Simulation summary

Calculations on cubic NiW3 in Fm-3m, No. 225 (on the lattice of TaW3) with PBE yield a density of states within about 0.2 eV of the Fermi energy of 1.140 states/eV per atom, an average Fermi velocity of 1.944 10⁵ m/s and a maximum site-projected spin moment of 0.001 Bohr magnetons. Calculations on tetragonal NaGaSeTe in P4/mmm, No. 123 (on the lattice of CuGaSeTe) with PBE yield a density of states within about 0.2 eV of the Fermi energy of 0.538 states/eV per atom and an average Fermi velocity of 3.868 10⁵ m/s. With WC, we obtain for cubic La2RuAlO6 in Fm-3m, No. 225 a density of states within about 0.2 eV of the Fermi energy of 0.393 states/eV per atom, a DOS spin polarization near EF of -30.70 % and a maximum site-projected spin moment of 0.466 Bohr magnetons. Calculations on orthorhombic MnCoNi6 in Pmm2, No. 25 (-1% uniaxial strain along [010]) with PBEsol yield a density of states within about 0.2 eV of the Fermi energy of 1.194 states/eV per atom, a DOS spin polarization near EF of -53.97 %, a maximum site-projected spin moment of 3.004 Bohr magnetons, a strain energy of 0.914 meV per atom and a stress along the uniaxial loading direction (positive for tension) of -2.848 GPa.